Q: What does r2SCAN+rVV10 give for ordered CdSe$_{0.2}$S$_{0.8}$ (I$\bar{4}$, tetragonal)?
A: The density is 4.98 g/cm³, the energy above competing phases is 4 meV/atom and the cohesive energy is 2.94 eV/atom.